Task: estimate the DFT-PBEsol result for a (100)-oriented N1 Ti1 Zr1 surface in #31 (6.3 Å thick).
Answer: surface energy 2.5 J/m²

Task: estimate the DFT (LDA) result for a (100)-oriented B1 O2 Se1 Y1 surface in #36 (5.6 Å thick) (remark: doubtful: it includes the strain energy of another functional's geometry).
Answer: surface energy 0.5 J/m²